First-principles data

We ran r²SCAN+rVV10 on Pt(111) on MoO3(100) (molybdite structure) and found that its equilibrium interfacial distance d0 is 2.12 Å.